First-principles data

## gaseous AlH(OH)⁺, singlet, cation of: hydrido(hydroxo)aluminium
ωB97X-D3(BJ) results
zero-point vibrational energy: 0.527 eV
min. harmonic vib. freq.: 234 cm-1
highest harmonic frequency: 3986 cm-1

## gaseous Mo(NtBu)Me, name: (tert-butylimido)(methyl)molybdenum
ωB97X-D3(BJ) results
zero-point vibrational energy: 4.377 eV

## gaseous SiEt3⁻, singlet, anion of: triethylsilicon
ωB97X-D3(BJ) results
zero-point vibrational energy: 5.309 eV

## gaseous HfCp2Br⁻, singlet, anion of: bromobis(cyclopentadienyl)hafnium
ωB97X-D3(BJ) results
zero-point vibrational energy: 4.552 eV

## gaseous ZnH(NMe2)⁺, doublet, cation of: (dimethylamido)hydridozinc
ωB97X-D3(BJ) results
zero-point vibrational energy: 2.368 eV

## gaseous NbBr3⁻, quartet, anion of: niobium tribromide
ωB97X-D3(BJ) results
zero-point vibrational energy: 0.054 eV

## gaseous Sn(NEtMe)4, name: tetrakis(ethylmethylamido)tin
ωB97X-D3(BJ) results
zero-point vibrational energy: 12.092 eV

## gaseous BaMe⁻, singlet, anion of: methylbarium
ωB97X-D3(BJ) results
zero-point vibrational energy: 0.859 eV
min. harmonic vib. freq.: 277 cm-1
highest harmonic frequency: 3002 cm-1